Computed values

[DFT (r2SCAN)] Pt2CuGe [P4/mmm]: average net Bader charge per Pt atom = -0.52 e, average net Bader charge per Cu atom = 0.40 e, average net Bader charge per Ge atom = 0.64 e
[DFT (r2SCAN)] CuNiSc₂ [P4/mmm]: free-carrier plasma energy without interband screening = 6.12 eV, lowest principal unscreened plasma frequency = 5.99 eV, lowest plasmon energy ħω_pl = 13.23 eV, negative of the ratio of the real to the imaginary part of the permittivity at 633 nm = 0.11, αs (opaque sample) = 40 %, visible light transmittance of a 10 nm film = 49 %
[DFT (r2SCAN)] NaFrF₂ [P4/nmm]: electron effective mass = 0.40 m_e
[r²SCAN+U] BaMnIrO6 [P312]: energy above hull (E_hull) = 0.0 meV/atom, density = 6.13 g cm⁻³, formation energy with SOC = -1.809 eV/atom
[DFT (r2SCAN)] V₂TaZrGe₂ [P4mm]: magnetic moment = 0.00 μ_B/atom
[DFT (r2SCAN)] Mg2PdF8 [C2/m]: Pd–F nearest-neighbor distance = 1.91 Å, Mg–F nearest-neighbor distance = 1.95 Å
[DFT (r2SCAN)] SnCu₂BaGe [P4/nmm]: DOS(EF) = 0.48 per eV per atom
[r²SCAN+rVV10 shifted to the HSE06 gap] AuRbCl₄ [C2/c]: direct optical absorption onset E_onset at 1 μm⁻¹ = 3.22 eV, calculated blueshift of the absorption onset from the bandgap = 0.05 eV, direct optical absorption onset E_onset at 10 μm⁻¹ = 3.31 eV, optical absorption coefficient for vertical transitions at a wavelength of 589 nm = 0.00 per μm, theoretical maximum power conversion efficiency of a 0.5 μm thick solar cell from direct absorption = 2.7 %
[r²SCAN+rVV10] SnPbSe₂ [P4/mmm]: average volume per atom = 27.9 Å3/atom
[DFT (r2SCAN)] Sn₂W₃V₃ [R32]: average net Bader charge per V atom = 0.78 e, average net Bader charge per W atom = -0.41 e, average net Bader charge per Sn atom = -0.55 e
[DFT (r2SCAN)] Zn₂Ag₂Mg [C2/m]: zz component of the Mg electric-field-gradient tensor in its principal axis system = 0.84 ×10²¹ V/m², EFG asymmetry (Mg) = 0.44, absolute value of the nuclear quadrupole coupling constant of magnesium = 4.05 MHz, highest-frequency Mg NQR line = 1.17 MHz, zz component of the Ag electric-field-gradient tensor in its principal axis system = -2.47 ×10²¹ V/m², EFG asymmetry (Ag) = 0.63
[DFT (r2SCAN)] CuTl₃F₆ [R-3m]: energy above hull (E_hull) = 56 meV/atom, cohesive energy Ec = 3.44 eV/atom, density = 7.43 g cm⁻³, formation energy with SOC = -1.836 eV/atom
[DFT (r2SCAN)] RhFe₃Nb₂ [P6₃/mmc]: 450 nm reflectance = 57 %, 550 nm reflectance = 60 %, 633 nm reflectance = 61 %, 650 nm reflectance = 62 %
[DFT (r2SCAN)] Al₉Hf₂Li [P4/mmm]: Hf 5d projected DOS at the Fermi level (states/eV per Hf atom) = 0.73, Al 3p projected DOS at the Fermi level (states/eV per Al atom) = 0.23
[DFT (r2SCAN)] In₆Ba₂Ge₃ [P-62m]: DOS(EF) = 0.46 per eV per atom
[hybrid DFT (HSE06)] GaBiAsO₆ [P-31c]: calculated band gap with SOC = 0.00 eV